DFT results

When Au2Cu2InAl in P-6m2 is calculated with DFT (LDA) (remark: doubtful: it includes the strain energy of another functional's geometry), the enthalpy of formation is -0.09 eV atom⁻¹.
We ran PET-OMAD-S+D3(BJ) (machine-learned potential) on In1 S3 Se3 Y3 in R3m and found that its enthalpy of formation is -1.64 eV atom⁻¹.
When Au3 Nb1 S1 Se3 in R3m is calculated with DFT-PBE, the enthalpy of formation is -0.37 eV atom⁻¹.
When Hf1 O6 Sn1 Zn2 in R3 is calculated with rSCAN (remark: doubtful: it includes the strain energy of another functional's geometry), the enthalpy of formation is -2.40 eV atom⁻¹.
When cubic BaTiO3 in Pm-3m is calculated with DFT (LDA), the enthalpy of formation is -3.53 eV atom⁻¹. Experimentally, BaTiO3 (P4mm) has a formation enthalpy of -1659.8 kJ/mol, or -3.4405 eV/atom (298 K).
When C2 Ge1 Pb3 in I-4m2 is calculated with DFT-PBE, the enthalpy of formation is 1.14 eV atom⁻¹.
We ran DFT-PBEsol on Hf3Ta3Al6C10 in P-3m1 and found that its enthalpy of formation is -0.46 eV atom⁻¹.
When C3 Nb4 in R3m is calculated with DFT-PBEsol, the enthalpy of formation is -0.59 eV atom⁻¹.
When Ru4GeSi3 in R3 is calculated with DFT (LDA) (remark: doubtful: it includes the strain energy of another functional's geometry), the enthalpy of formation is -0.56 eV atom⁻¹.
When Al1 B1 Ga2 N4 in Pm is calculated with optB88-vdW (remark: doubtful: it includes the strain energy of another functional's geometry), the enthalpy of formation is -1.02 eV atom⁻¹.
When B2 TiPt in Pm-3m is calculated with DFT (LDA), the enthalpy of formation is -0.77 eV atom⁻¹.
We ran DFT-PBEsol on Sn2CGe in R3m and found that its enthalpy of formation is 0.64 eV atom⁻¹.